Calculated properties

Compound, Symmetry, Functional, Result, lab value
BiGa3(BO3)4, R32, r²SCAN, ion-clamped dielectric constant 3.71; ε_ion 9.80; real part of the refractive index 1.93; optical anisotropy Δn 0.099; reflectivity below the band gap 0.100; electronic polarizability volume 22.1 Å³ per formula unit, -
Ba2ScGaO5, Imma, HSE06, ion-clamped dielectric constant 3.73; real part of the refractive index 1.93; optical anisotropy Δn 0.026; reflectivity below the band gap 0.101; electronic polarizability volume 15.6 Å³ per formula unit, -
lanthanum oxysulfate, C2/c, HSE06, ion-clamped dielectric constant 3.39; real part of the refractive index 1.84; optical anisotropy Δn 0.065; reflectivity below the band gap 0.088; electronic polarizability volume 13.1 Å³ per formula unit, -
BaCaCoN2, C2/m, r2SCAN and HSE06, ion-clamped dielectric constant 6.64; ε_ion 12.7; real part of the refractive index 2.58; optical anisotropy Δn 0.551; reflectivity below the band gap 0.194; electronic polarizability volume 14.9 Å³ per formula unit, -
CaLa2SnO6, R-3, r²SCAN, ion-clamped dielectric constant 4.15; ε_ion 24.2; real part of the refractive index 2.04; optical anisotropy Δn 0.080; reflectivity below the band gap 0.116; electronic polarizability volume 17.7 Å³ per formula unit, -
LaInPO, R-3m, HSE06, ion-clamped dielectric constant 7.81; real part of the refractive index 2.79; optical anisotropy Δn 0.068; reflectivity below the band gap 0.224; electronic polarizability volume 14.6 Å³ per formula unit, -
CaGa4O7, Pmn21, HSE06, ion-clamped dielectric constant 2.94; real part of the refractive index 1.71; optical anisotropy Δn 0.013; reflectivity below the band gap 0.069; electronic polarizability volume 15.9 Å³ per formula unit, -
Cs3BS3, P2_1/c, HSE06, ion-clamped dielectric constant 3.37; real part of the refractive index 1.83; optical anisotropy Δn 0.051; reflectivity below the band gap 0.087; electronic polarizability volume 23.9 Å³ per formula unit, -
LaCo3O6, C2/m, r2SCAN+U, ion-clamped dielectric constant 5.38; ε_ion 6.78; real part of the refractive index 2.32; optical anisotropy Δn 0.299; reflectivity below the band gap 0.158; electronic polarizability volume 16.4 Å³ per formula unit, -
Cu4TiS4, I-42m, r²SCAN, ion-clamped dielectric constant 9.14; ε_ion 0.92; real part of the refractive index 3.02; optical anisotropy Δn 0.009; reflectivity below the band gap 0.253; electronic polarizability volume 27.0 Å³ per formula unit, -
TbNi(SO4)(OH)3, Pnma, r2SCAN+U and HSE06, ion-clamped dielectric constant 2.88; ε_ion 5.16; real part of the refractive index 1.70; optical anisotropy Δn 0.019; reflectivity below the band gap 0.067; electronic polarizability volume 12.0 Å³ per formula unit, -
Y2MgVO6, P2_1/c, r2SCAN+U and HSE06, ion-clamped dielectric constant 4.35; ε_ion 17.0; real part of the refractive index 2.09; optical anisotropy Δn 0.031; reflectivity below the band gap 0.124; electronic polarizability volume 14.0 Å³ per formula unit, -
Y3O4Cl, Cmcm, r²SCAN, ion-clamped dielectric constant 3.57; ε_ion 13.5; real part of the refractive index 1.89; optical anisotropy Δn 0.031; reflectivity below the band gap 0.095; electronic polarizability volume 14.9 Å³ per formula unit, -
PrBi2O4I, P4/mmm, HSE06, ion-clamped dielectric constant 5.76; real part of the refractive index 2.40; optical anisotropy Δn 0.219; reflectivity below the band gap 0.169; electronic polarizability volume 22.8 Å³ per formula unit, -
cobalt hydrogencyanamide, Pnnm, HSE06, ion-clamped dielectric constant 3.27; real part of the refractive index 1.81; optical anisotropy Δn 0.356; reflectivity below the band gap 0.083; electronic polarizability volume 9.53 Å³ per formula unit, -
chalcopyrite AgAlS2, I-42d, HSE06, ion-clamped dielectric constant 5.03; real part of the refractive index 2.24; optical anisotropy Δn 0.068; reflectivity below the band gap 0.147; electronic polarizability volume 11.6 Å³ per formula unit, refractive index = 2.3 (chalcopyrite)